Calculated properties

compound & symmetry & case & method & remark & harmonic mean of the directional hole effective masses [mₑ] \\
\hline
ordered Hg$_{0.25}$Cd$_{0.75}$S & P3m1 & on the lattice of HgZn3S4 & GLLB-SC & - & 0.380 \\
PbCaZrSnO$_{6}$ & F$\bar{4}$3m & - & GGA-PBEsol & doubtful & 1.450 \\